{"formula": "step in which adsorbed CCHCHCHC(C)CHC and adsorbed O react to give adsorbed CCHC(C)CHCCHC and adsorbed OH on Ru(10-11)", "xc": "harmonic transition-state theory on optB88-vdW//rev-vdW-DF2", "remark": "the same calculation in rev-vdW-DF2 missed its lab check on barriers", "log10 of the forward reaction rate per site in s⁻¹ at unit coverages and 200 °C": -0.8, "log10 of the forward reaction rate per site in s⁻¹ at unit coverages and 300 °C": 1.7, "log10 of the forward reaction rate per site in s⁻¹ at unit coverages and 400 °C": 3.4, "log10(k_rev/s⁻¹) at 300 °C, per site at unit coverages": 3.1}
{"formula": "dissociation of adsorbed SiCl3F into adsorbed SiCl2F and an adsorbed Cl atom on Ni-terminated δ-Ni2Si(100) (axes b < a < c)", "xc": "optB88-vdW//rev-vdW-DF2", "remark": "not checked against measurements", "reaction energy E_rxn, non-interacting separate adsorbates [eV]": -1.03}
{"formula": "intermetallic YPtSn", "sg": "Pnma", "case": "r2SCAN structure, axes b < a < c", "xc": "DFT (PBEsol)", "ballistic conductance per unit area across the (111) plane [×10¹⁵ S/m²]": 0.447}
{"formula": "MgO (magnesium oxide)", "sg": "Fm-3m", "case": "primary Mg recoil, bonded to 6 O, 184-atom cell at 0 K, kicked about 3° off [111], 52° from pointing at a bonded neighbour, on a line that passes 0.2 Å from the O atom 3.6 Å ahead", "xc": "r2SCAN molecular dynamics", "remark": "not checked against measurements", "stored defect energy after relaxation (67.5 eV PKA) [eV]": 10.05, "stored defect energy after relaxation (74 eV PKA) [eV]": 10.05}
{"formula": "Mo3Si (molybdenum silicide)", "sg": "Pm-3n", "case": "off-center substitutional N at the Si site", "xc": "RPBE + defect scattering theory", "remark": "not checked against measurements", "Δρ0/c in the dilute limit [μΩ cm per at.%]": 14.0}
{"formula": "hydroxylated α-Al2O3(0001) (15.3 bridging OH/nm²)", "case": "N atom (in C9H24HfN3; bonded to 2 C and Hf; one of 3 alike) of the adsorbed product of the step O-H* + Hf(NEtMe)4 → O-Hf(NEtMe)3* + HNEtMe, coverage 0.73 per nm²", "xc": "PBEsol ΔSCF on r2SCAN+rVV10 geometries", "remark": "its lab check passed, but had no case like this; the product may have lower forms", "N 1s core ionization energy (relative to the vacuum level of the surface with no adsorbate, calibrated using one experimental peak) [eV]": 401.42}
{"formula": "first intermediate (INT1) of the Ga(OH)2(H2O)-PH2 + HF2⁻ reaction in water (Ga–P bond cleavage, cluster model of GaP)", "case": "3 further explicit waters, etchant at 1 mol/L, a path on which the metal first binds the new group; at this point: with the bond whole and a new group other than water on the metal", "xc": "B3LYP-D4/C-PCM", "interatomic distance r(Ga-P) for the bond to the departing group [Å]": 2.330, "d(Ga–F) of the new bond [Å]": 1.855, "∠(new bond, bond to LG) [deg]": 113}
{"formula": "amorphous SiO2 with 4.1 OH per nm²", "case": "I atom (bonded to Hf; I-Hf 2.69 Å; one of 2 alike) of intact adsorbed HfI4, coverage 0.69 per nm²", "xc": "PBEsol ΔSCF on r2SCAN+rVV10 geometries", "remark": "not checked against measurements; one small patch, and a learned potential made the glass; the surface is metastable, as it has a lower form", "I 3d5/2 core-level shift with respect to Hf-bound I in gaseous HfI4 [eV]": -1.59}
{"formula": "gas-phase dissociation Si(OMe)⁻ → Si + OCH3⁻", "xc": "ωB97M-V//ωB97X-D3(BJ)", "remark": "not checked against measurements", "dissociation energy (T = 0 K) [eV]": 3.44}
{"formula": "wurtzite AlN", "sg": "P63mc", "case": "Y on Al's site next to a vacancy of Al, net spin 2 μB at charge -1 and 1 μB at charge -2, in a metastable form at charge -1", "xc": "DD-r2SCAN", "remark": "such values missed their lab check", "vertical emission energy for radiative capture of an electron by the defect in charge state -1 [eV]": 3.05, "vertical photoionization energy for electron emission from charge state -2 [eV]": 4.70, "vertical optical emission energy, defect to valence band, charge -2 before capture [eV]": 1.95, "optical ionization energy (vertical) for hole detrapping from charge -1 [eV]": 3.59}
{"formula": "gas-phase dissociative ionization e⁻ + Mo(MeCp)(NO) → Mo(NO) + MeCp⁺ + 2 e⁻", "xc": "B2GP-PLYP-D3(BJ)//ωB97X-D3(BJ)", "remark": "not checked against measurements; a ground state's spin is unsure; spin-contaminated", "thermodynamic threshold energy at 0 K [eV]": 11.68}
{"formula": "Ga-doped, O-deficient tetragonal ZrO2 (P42/nmc) with Ga on 6.25% of cation sites and compensating vacancies on 1.56% of O sites", "case": "clamped to the polar phase's (001) plane at +1% biaxial strain, in its own lowest orientation, one quasi-random Zr30Ga2O63 cell", "xc": "r2SCAN+rVV10", "remark": "the tetragonal cell is distorted, and is tetragonal only on average", "mean Ga charge state from Bader partitioning, positive for electron loss [e]": 1.99, "mean Zr charge state from Bader partitioning, positive for electron loss [e]": 2.69, "mean O charge state from Bader partitioning, positive for electron loss [e]": -1.34}
{"formula": "α-AlF3(11-20)", "case": "reaction AlH2* + F* + H2(g) → AlH3* + HF(g) at a top Al atom (originally bonded to 5 F), 1.39 nm² cell", "xc": "RPBE//r2SCAN+rVV10", "remark": "not checked against measurements; a state may be metastable", "energy change on ligand uptake [eV]": 1.85}
{"formula": "(CH3)3CNH adsorbed on (10-11)-oriented ε-TaN terminated by nitrogen atoms", "xc": "r2SCAN+rVV10//rev-vdW-DF2", "remark": "the same calculation in rev-vdW-DF2 missed its lab check", "ΔEf (vs. CH4(g), NH3(g), H2(g)) [eV]": 0.66}
{"formula": "RP Ba2TiO4", "case": "stress-free, space group Cmcm, the ideal Ruddlesden-Popper cell's axes a ≤ b", "xc": "DFT (PBEsol)", "remark": "functionals give different space groups", "unit cell parameter a [Å]": 3.986, "b-axis length [Å]": 3.986, "cell length c [Å]": 13.200, "formula-unit volume [Å^3]": 104.85}
{"formula": "a-C:H with 36 at.% H (modeled as C96H54)", "case": "one CO molecule, at one cell's lowest site, centred 2.08 Å from the nearest atom of the undisturbed glass, closest contact C to H 2.25 Å", "xc": "rev-vdW-DF2 on r2SCAN+rVV10 geometries", "remark": "not checked against measurements; the glass is a bond-switching model; for the intact gas, which may also react with the glass", "dissolution energy (referenced to the free gas, negative if favorable) [eV]": 0.17}
{"formula": "gas-phase dissociative ionization e⁻ + Bi(vinyl)2 → Bi(vinyl) + C2H3⁺ + 2 e⁻", "xc": "CCSD(T)//ωB97X-D3(BJ)", "remark": "not checked against measurements", "thermodynamic threshold energy at 0 K [eV]": 10.74}
{"formula": "bare TiN(100)", "case": "reaction HCOOH → O2CH* + H* (by O-H scission, with the H going to the surface's N), 1.16 nm² cell, gas at 10 Pa", "xc": "transition-state theory on optB88-vdW//r2SCAN+rVV10", "remark": "r2SCAN+rVV10 missed its lab check on sticking probabilities", "log10 of the first-order rate constant for reaction of the adsorbed species, in s⁻¹, at 250 °C": 12.9, "log10 of the backward rate constant (s⁻¹) at 250 °C": 7.7, "log10 of the site-normalized forward reaction rate in s⁻¹ at 250 °C, treating the reaction as irreversible": 4.5}
{"formula": "gas-phase dissociation Ge(allyl)Me3 → Ge(allyl)Me2 + CH3", "xc": "PBE0-D3(BJ)//ωB97X-D3(BJ)", "remark": "not checked against measurements", "BDE at 0 K [eV]": 3.31}
{"formula": "a-Ta2O5 with an OH site density of 4.7 sites/nm²", "case": "reaction OH* + aniline → NHPh* + H2O, 1.27 nm² cell, gas at 10 Pa", "xc": "transition-state theory on rev-vdW-DF2//r2SCAN+rVV10", "remark": "this method missed its lab check on sticking probabilities; one patch of a glass that a learned potential made; the slab has a lower form", "lg(r_net / s⁻¹) per site, competing pathways excluded, T = 150 °C": -2.0, "lg(r_net / s⁻¹) per site, competing pathways excluded, T = 250 °C": -1.0, "lg(r_net / s⁻¹) per site, competing pathways excluded, T = 350 °C": -1.0, "lg(r_net / s⁻¹) per site, competing pathways excluded, T = 450 °C": -1.0}
{"formula": "the gas-phase reaction SeMeCl → SeMe + Cl", "xc": "PBE0-D3(BJ)", "d(Se-Cl) to the leaving ligand in the reactant [Å]": 2.163, "cumulative Wiberg-Mayer bond order of the leaving ligand to the remaining fragment": 0.93, "relaxed force constant of the breaking bond [N/m]": 258, "sum of Bader atomic charges over the leaving ligand in the reactant [e]": -0.37, "unrelaxed electronic dissociation energy [kJ mol⁻¹]": 281}
{"formula": "InGaZnO4 (indium gallium zinc oxide)", "sg": "P2/m", "case": "Sn–N defect pair (Sn_Ga–N_O), Ga and Zn ordered in rows, charge +1, spin 1/2, on the O site with 2 Ga and 2 Zn at a mean 2.03 Å, about C1 symmetry, nucleus: Ga with 4 O at 1.86 to 2.23 Å and 1 N at 1.92 Å, 1.92 Å from the atom with the most spin", "xc": "DD-PBE0 on HSE06 geometries", "remark": "the isotropic part lacks core polarization", "⁶⁹Ga isotropic hyperfine coupling [MHz]": -101, "b(⁶⁹Ga) (axial hf term, A∥ = a + 2b) [MHz]": -1.19}
{"formula": "F⁻ + TiF3(PH3)⁺ ion-pair channel of gas-phase TiF4(PH3) under electron impact", "xc": "PBE0-D3(BJ)//ωB97X-D3(BJ)", "remark": "not checked against measurements", "thermodynamic threshold energy at 0 K [eV]": 9.43}
{"formula": "Rh(PF3)2 adsorbed on Rh(111)", "xc": "rev-vdW-DF2", "remark": "this method missed its lab check", "E_form using solid Rh and HF, PH3 and H2 gases as references [eV]": -4.75}
{"formula": "Al(C2H5)3 + TiBr4 → Al(C2H5)3Br + TiBr3 reaction with all species adsorbed on Al-terminated Al3Ti(110)", "xc": "harmonic transition-state theory on r2SCAN+rVV10//rev-vdW-DF2", "remark": "the same calculation in rev-vdW-DF2 missed its lab check on barriers; may include the slab's own magnetism; the program warned about an electronic state; the saddle is only one stage's, and another may be higher; DFT didn't follow the whole path; a reactant or product has no intact minimum", "log10(k_rev/s⁻¹) at 300 °C, per site at unit coverages": 9.8}
{"formula": "amorphous In-Ga-Zn oxide (In:Ga:Zn = 1:2:1)", "case": "O atom (neighbours Ga at 1.95 Å (which has 5 O), Ga at 2.09 Å (5 O), In at 2.13 Å (4 O), In at 2.32 Å (6 O); 2.85 Å from the defect) at interstitial H (charge -1; as H on metal; nearest metals In at 1.8 Å, In at 2.6 Å, In at 3.2 Å, In at 3.4 Å and Ga at 3.4 Å)", "xc": "DFT (r2SCAN)", "remark": "such values missed their lab check; a learned potential made the glass; usually not the lowest form at this charge", "¹⁷O NMR quadrupolar coupling parameter C_Q [MHz]": -2.88, "EFG asymmetry parameter η": 0.33}
{"formula": "gaseous MoBr", "case": "name: molybdenum monobromide", "xc": "ωB97M-V//ωB97X-D3(BJ)", "remark": "not checked against measurements", "electron affinity at the fixed neutral geometry [eV]": 1.05, "adiabatic electron affinity Eea [eV]": 1.24, "VDE (anion) [eV]": 1.38}
{"formula": "uncovered (111) face of iridium", "case": "Ti atom (bonded to 4 Cl, and to 2 Ir of the surface) of intact adsorbed TiCl4, coverage 0.98 per nm²", "xc": "r2SCAN+rVV10", "minimum bond distance r_min(Ti–Cl) [Å]": 2.21, "d_max(Ti–Cl) [Å]": 2.43, "d_min(Ti_ads–Ir_surf) [Å]": 2.37, "distance from Ti to the farthest surface Ir atom bonded to it [Å]": 2.96, "vertical position with respect to the top non-H surface atom prior to adsorption [Å]": 2.3}
{"formula": "SiI3N(CH3)2 on (110)-oriented tetragonal MoSi2 with a mixed Mo/Si terminating layer", "xc": "detailed balance with unit sticking on optB88-vdW//rev-vdW-DF2", "remark": "the same calculation in rev-vdW-DF2 missed its lab check on binding energies", "log10 of the thermal desorption rate constant k_des in s⁻¹ at 200 °C": -12.1, "log10 of the thermal desorption rate constant k_des in s⁻¹ at 300 °C": -6.9, "log10 of the thermal desorption rate constant k_des in s⁻¹ at 400 °C": -3.2}
{"formula": "zincblende GeSi", "case": "Y at the Si position, ordered model, charge +1, Y relaxed off the site, no free-carrier scattering, 1e20 defects/cm³, 300 K, relaxation-time approximation", "xc": "HSE06 (partly with r2SCAN force constants) + T-matrix and Boltzmann transport", "remark": "the same calculation in r2SCAN missed its lab check on dopants that give free carriers; rough, as its electronic state depends on the k-points; the real, disordered material conducts heat much less well", "cut-off frequency below which phonon modes account for 50% of the lattice heat conduction [THz]": 1.1, "MFP below which phonons contribute 50% of the lattice thermal conductivity [nm]": 740}
{"formula": "O vacancy in the vicinity of the a-InGaZn4O7/a-Al2O3 interface", "case": "5.0 Å into the amorphous InGaZn4O7 from interface 2, at a site bonded to 1 Ga + 3 In + 1 Zn", "xc": "TASK", "remark": "one site in one model; not converged with the cell's size; a lower structure may be missing; the same calculation in HSE06 missed its lab check", "effective correlation energy U (negative for negative-U behavior), charge state +1 [eV]": 0.00}
{"formula": "Si2ON2", "sg": "Cmc21", "case": "Ti interstitial", "xc": "DFT (r2SCAN)", "dNN(Ti–O) at q = +3 [Å]": 2.07, "dNN(Ti–O) at q = +2 [Å]": 2.18, "dNN(Ti–O) at q = +1 [Å]": 2.23, "dNN(Ti–N) at q = -1 [Å]": 2.28, "dNN(Ti–O) at q = -3 [Å]": 1.94}